DFT results

Calculations on an ordered monolayer of the phosphonic acid C10H6F17O3P (R-PO(OH)2 → RPO3* + H2, R = 1H,1H,2H,2H-perfluorodecyl) on bare Ru(0001) substrate (2.65 molecules/nm², 1 per cell) with optB88-vdW on rev-vdW-DF2 geometries (remark: this kind of calculation missed its lab check; such changes were mostly too negative; noisy by about 0.05 eV) yield an overlayer-induced change in work function ΔW of 0.75 eV.

With r2SCAN+rVV10 on rev-vdW-DF2 geometries, we obtain for an ordered monolayer of the sulfonic acid C10H5F17O3S (R-SO3H → RSO3* + H*, R = 1H,1H,2H,2H-perfluorodecyl, H* on a surface anion) on unfunctionalized Cu$_2$O(111) (3.23 molecules/nm², 1 per cell) (remark: this kind of calculation missed its lab check; such changes were mostly too negative; a non-stoichiometric surface may be more stable; includes a rearrangement of the surface) a ΔWF upon coating (vacuum-level offset, band bending not included) of 0.42 eV.

Calculations on an ordered monolayer of the thiol C8H18S (R-SH → RS* + ½ H2, R = octyl) on bare TiN(100) (3.74 molecules per nm², 1 per cell) with r2SCAN+rVV10 on rev-vdW-DF2 geometries (remark: this kind of calculation missed its lab check; such changes were mostly too negative) yield an overlayer-induced change in work function ΔW of 1.59 eV.

With r2SCAN+rVV10 on rev-vdW-DF2 geometries, we obtain for an ordered monolayer of the thiol C11H24S (R-SH → RS* + ½ H2, R = undecyl) on bare Cu(111) substrate (5.21 molecules/nm², 2 per cell) (remark: this kind of calculation missed its lab check; without the metal adatoms that real thiolates bind; such changes were mostly too negative) an overlayer-induced change in work function ΔW of -1.50 eV.